{"compound": "[Ge(OH)₆]2- in aqueous media", "system": "geometry: octahedral, multiplicity: 1", "method": "B3LYP-D4/C-PCM with no outer waters", "Ge–OH distance [Å]": 1.924}